First-principles data

Formula, Symmetry, Case, Functional, Remark, Result
ScRu2, P63/mmc, -, r2SCAN+SOC + Boltzmann transport, the same calculation in r2SCAN missed its lab check; the mean free path is too short for Boltzmann transport to be reliable, phonon-limited resistivity at 673 K (along a) 194 μΩ cm; phonon-limited resistivity at 673 K (along c) 115 μΩ cm; phonon-limited resistivity at 673 K (averaged over directions) 158 μΩ cm
pair of neutral H and Br atoms in vacuum, -, "lowest state found, referenced to the free atoms", scalar-relativistic PBE0, not checked against measurements, interaction energy (0.25 Å apart) 448.0 eV; interaction energy (0.3 Å apart) 295.5 eV; interaction energy (0.35 Å apart) 205.8 eV; interaction energy (0.4 Å apart) 149.3 eV; interaction energy (0.45 Å apart) 111.1 eV; interaction energy (0.5 Å apart) 83.82 eV
monoclinic HfO2, -, "B_Hf, charge 0, C1 symmetry, local vibrational mode: the 2nd highest of 3", HSE06 at r2SCAN's lattice, "its lab check passed, but had no case like this", harmonic wavenumber 1170 cm-1
a-InGaZnO4 model prepared by cooling at 270 K/ps, -, "O atom (bonded to 2 Ga and 1 Zn; 2.52 Å from the defect) at interstitial H (charge -1; as H on metal; nearest metals Ga at 1.8 Å, Zn at 1.8 Å, Zn at 2.0 Å, Ga at 2.7 Å and In at 3.5 Å)", r²SCAN, such values missed their lab check; a learned potential made the glass; usually not the lowest form at this charge, quadrupole coupling C_Q of ¹⁷O 4.19 MHz; field-gradient asymmetry η 0.45
an extra Mg atom in hydrogenated amorphous silicon carbonitride (SiCN:H) with 39% H, -, Fermi level at mid-gap, PBEsol on r2SCAN geometries, not checked against measurements; the glass is a bond-switching model; no lower charge was tried, most stable charge state 0.00 e
clean In0.5Ga0.5As(110) with adsorbed AlCl3, -, "undissociated, 0.69 molecules/nm²", RPBE-D3//r2SCAN+rVV10, the same calculation in r2SCAN+rVV10 missed its lab check; the alloy is an ordered stand-in, adsorption energy (against half a free Al2Cl6 molecule) -1.30 eV
layered hexagonal (held flat) AlN with In on 8.33% of the cation sites, -, "clamped to the wurtzite phase's (0001) plane at +1% biaxial strain, one quasi-random Al44In4N48 cell", r2SCAN+rVV10, not checked against measurements, energy relative to the wurtzite film 397.4 meV per formula unit
polar orthorhombic HfO2 (space group 29) with cation-site Ba at 3.12% and compensating O vacancies on 1.56% of the O sublattice, -, "epitaxial constraint: polar phase (111), biaxial strain +1%, orientation of lowest energy for this phase, 1 SQS, Hf31BaO63", GGA-PBEsol, not checked against measurements, theoretical band gap (counting any defect levels) 3.95 eV
"methylated amorphous SiO2 (a model of SiOCH), with 2.8 Si-CH3 and 1.4 OH per nm², carrying the product of Ru(chd)(CO)3 → Ru(chd)(CO)2* + CO", -, "reaction Ru(chd)(CO)2* + H2 → RuH(CO)2(chd·H)* (and then RuC8H10O2 leaves to the gas), 1.45 nm² cell, gas at 10 Pa", transition-state theory on r2SCAN+rVV10, not checked against measurements; an upper limit; one patch of a glass that a learned potential made; the slab may have a lower form, "log10 of the net rate per site in s⁻¹, ignoring competing reactions (150 °C) -1.4; log10 of the net rate per site in s⁻¹, ignoring competing reactions (250 °C) -0.6; log10 of the net rate per site in s⁻¹, ignoring competing reactions (350 °C) -0.1; log10 of the net rate per site in s⁻¹, ignoring competing reactions (450 °C) 0.3"
gaseous Ru(CO)2(NH3), -, name: amminedicarbonylruthenium, ωB97M-V//ωB97X-D3(BJ), -, Ru 4d share of the extra electron's orbital in the relaxed anion 28 %; C 2p share of the extra electron's orbital in the relaxed anion 18 %; Ru 5s share of the extra electron's orbital in the relaxed anion 14 %; C 2s share of the extra electron's orbital in the relaxed anion 11 %; O 2p share of the extra electron's orbital in the relaxed anion 6 %; share of the extra electron's orbital in the relaxed anion that lies outside the free atoms' occupied shells 23 %
nitrogen vacancy near the interface of (1-100)-oriented GaN with SiO2, -, "d = 1.8 Å from interface 2 into GaN, NN: 4 Ga", HSE, one site in one model; a metastable level; this method missed its lab check, vertical level above valence band of GaN (charge 0 to -1) 3.99 eV; relaxation energy after the vertical transition (charge 0 to -1) 0.86 eV; vertical level above valence band of GaN (charge -1 to 0) 2.31 eV; relaxation energy after the vertical transition (charge -1 to 0) 0.82 eV; mass-weighted displacement ΔQ between the charge states (0/-1) 3.6 amu^½ Å
CoSi2, -, "open step along [11-2] on the (111) surface, fluorite structure, unreconstructed, terrace ending in a whole Si-Co-Si layer, one layer high, from the vicinal (375) surface with terraces 9.4 Å wide, third lowest-energy edge termination in PBEsol at midway chemical potentials, whose least coordinated atom is Co with 4 neighbours, with 1 fewer Si atom per period than the crystal and its terraces would have", GGA-PBEsol, the same calculation in r2SCAN+rVV10 missed its lab check, "step formation energy per period (chemical potentials midway between the pure elements' limits) 2204 meV; step formation energy per length (chemical potentials midway between the pure elements' limits) 338.6 meV/Å; step formation energy per period (Co-rich, at pure Co's chemical potential) 1766 meV; step formation energy per period (Si-rich, at pure Si's chemical potential) 2641 meV"
the reaction MoO2F* → MoO2* + F* on Mo(111), -, -, RPBE//rev-vdW-DF2, the saddle has no imaginary mode on a rigid slab, activation barrier from the adsorbed reactant 0.18 eV
diamond cubic Si, Fd-3m, "interstitial Ar, in the growth that favours it most, with chemical potentials relative to the elements of 0 eV for Ar", r2SCAN with HSE06 band edges, a lower state may be missing; not checked against measurements, formation energy with Fermi level at valence band top (charge 0) 6.60 eV; formation energy with Fermi level in mid gap 6.60 eV
antipolar Pbca-ZrO2 with 3.12% of the host cations replaced by magnesium and 1.56% of the oxygen sites left vacant to compensate, -, "epitaxial constraint: polar phase (111), biaxial strain +1%, orientation of lowest energy for this phase, 1 SQS, Zr31MgO63", GGA-PBEsol, not checked against measurements, energy relative to the polar Pca21 film -2.3 meV per formula unit
HF-induced Si–C bond rupture in Si(OH)3-CH2SiH3 (a molecular model of SiC or SiCO) in aqueous media, -, "no further explicit waters, etchant at 1 mol/L, associative path", ωB97M-V/SMD//B3LYP-D4, this method missed its lab check, gas-phase electronic part of the Gibbs energy barrier at 25 °C 113.6 kJ/mol; continuum solvation part of the Gibbs energy barrier at 25 °C 4.3 kJ/mol; zero-point part of the Gibbs energy barrier at 25 °C 3.4 kJ/mol; thermal enthalpy part of the Gibbs energy barrier at 25 °C -5.4 kJ/mol; entropic (-TΔS) part of the Gibbs energy barrier at 25 °C 40.3 kJ/mol
amorphous Ga-Zn mixed oxide with a molar Ga-to-Zn ratio of 1:2, -, "O atom (bonded to 1 Ga and 2 Zn at 1.81 to 1.95 Å) (the lower in coupling of 2 such), pristine structure from quench run 1", LAK on r2SCAN geometries, "such values missed their lab check; a learned potential made the glass; the sign means little, as η is near 1", quadrupole coupling C_Q of ¹⁷O 3.75 MHz
amorphous Ga-Zn oxide (Ga:Zn = 2:1), -, "Ga atom (neighbours O at 1.81, 1.82 and 2.00 Å; nearest metal Ga at 2.65 Å; 2.53 Å from the defect) with the most spin in its sphere at an O vacancy holding one H (charge 0; as H on metal; the missing O was bonded to 2 Ga and 2 Zn; nearest metals Zn at 1.7 Å, Ga at 2.1 Å, Zn at 2.4 Å, Ga at 2.5 Å and Ga at 3.5 Å)", LAK on r2SCAN geometries, a learned potential made the glass; this form is never the stable one in HSE06, net s spin on the atom (in its PAW sphere) 0.083 electrons; net p spin on the atom (in its PAW sphere) 0.085 electrons; net d spin on the atom (in its PAW sphere) 0.016 electrons
"vacant O site with 2 N occupying 2 adjacent O sites, near the amorphous Al2O3/amorphous InGa3Zn2O8 interface", -, 0.3 Å into the a-InGa3Zn2O8 from interface 1, HSE, one site in one model; one charge is only metastable; this method missed its lab check, transition level above valence band of amorphous InGa3Zn2O8 (0/-1) 3.76 eV; transition level above valence band of amorphous InGa3Zn2O8 (0/-2) 3.48 eV; transition level above valence band of amorphous InGa3Zn2O8 (-1/-2) 3.19 eV
dissociative attachment process e + SnFBr → Br⁻ + SnF in the gas phase, -, -, r2SCAN-D4//ωB97X-D3(BJ), not checked against measurements, thermochemical threshold energy at 0 K 0.24 eV
gaseous triethoxyborane (B(OEt)3), -, "C atom (bonded to 3 H and C; one of 3 alike), single molecule in vacuum", HSE06 ΔSCF on r2SCAN+rVV10 geometries, -, "core-level C 1s binding energy (from the vacuum level, calibrated to one measured line) 290.52 eV; core-level C 1s binding-energy shift (relative to C bonded to 4 H in gaseous CH4) -0.32 eV"
multilayer MoS2 with 5 layers in AbA-BaB-AbA-BaB-AbA registry, -, "anion positions in capital letters, lowest atomic plane first", rev-vdW-DF2 with spin-orbit coupling, not checked against measurements, mean electrostatic potential at layer 2's atoms minus layer 1's (from the bottom) 8.6 mV; mean electrostatic potential at layer 3's atoms minus layer 2's (from the bottom) 0.1 mV; mean electrostatic potential at layer 4's atoms minus layer 3's (from the bottom) -0.1 mV; mean electrostatic potential at layer 5's atoms minus layer 4's (from the bottom) -8.6 mV
the gas-phase dissociative electron attachment e⁻ + TaF4(NHMe) → TaF3(NHMe)⁻ + F, -, -, PBE0-D3(BJ)//ωB97X-D3(BJ), not checked against measurements, thermochemical threshold energy at 0 K 4.88 eV
wurtzite AlN, P63mc, "V_N, global-minimum configuration found for each charge state", DD-r2SCAN, not checked against measurements, transition level above valence band (+1/0) 4.75 eV; pressure coefficient of the transition level's height above the valence band (+1/0) 1 meV/GPa; pressure coefficient of the transition level's depth below the conduction band (+1/0) 42 meV/GPa